1. Ag2Cu2Nb3 (space group Fmmm): r2SCAN net moment 0.00 μB/atom